Mo3In17AsO36 in P1, No. 1 / HSE / mean atomic volume 12.3 Å³ per atom
Fe2MnGe3 in Cmmm, No. 65 / r²SCAN / total magnetic moment per atom 0.00 μB/atom
Cs4SCl2 in I41/amd, No. 141 / r2SCAN+rVV10 / formation energy per atom -1.82 eV/atom
Ta2SrBaO7 in Immm, No. 71 / HSE / theoretical energy band gap 3.75 eV
KCaCl3 in Pnma / r2SCAN+rVV10 / calculated density 2.21 g/cm3 / E_hull (compound itself excluded from the hull) -6 meV/atom / atomization energy per atom 4.04 eV/atom [measured: density = 2.155 g/cm³ (chlorocalcite, X-ray cell)]
rock-salt hafnium nitride in Fm-3m, No. 225, NSP calculation / r²SCAN / calculated density 13.80 g/cm3 / atomization energy per atom 7.45 eV/atom / total density of states (TDOS) at EF 0.298 per eV per atom [measured: HfN (NaCl type, Fm-3m): cohesive energy = 8.03 eV per atom; HfN (cubic, Fm-3m): density = 13.9 g/cm³]
tetragonal SnZnNa2S4 / r²SCAN / calculated density 3.03 g/cm3 / E_hull (compound itself excluded from the hull) 28 meV/atom / atomization energy per atom 3.33 eV/atom
Ni2GaS3 in Cc, neutral S vacancy, S-rich / r²SCAN / formation enthalpy 2.48 eV
GaZnAgTe3 in Cc, No. 9 / r2SCAN+rVV10 / incompressibility 50 GPa
Ti2NpO6 in C2/m, No. 12 / HSE / theoretical minimum direct energy gap 3.44 eV / calculated density 6.43 g/cm3 / E_hull (compound itself excluded from the hull) -11 meV/atom
Ca4Zr3V8TcO32 in Fmm2 / HSEsol / mean atomic volume 12.2 Å³ per atom
Tl9SbTe6 in I4 / r2SCAN+rVV10 / formation energy per atom -0.34 eV/atom